Crystal, Symmetry, Theory, Result
LuS6TlZr, No. 47, r²SCAN+rVV10, volume 22.5 Å³ per atom
Cs5F5O2, No. 12, HSE06+D3, formation energy -2.32 eV per atom
CsCuF3, No. 63, r2SCAN, density 4.72 g/cm³; energy above competing phases 59 meV/atom; cohesive energy 3.74 eV/atom
MgMnTe4Zn2, No. 121, r²SCAN+rVV10, volume 30.2 Å³ per atom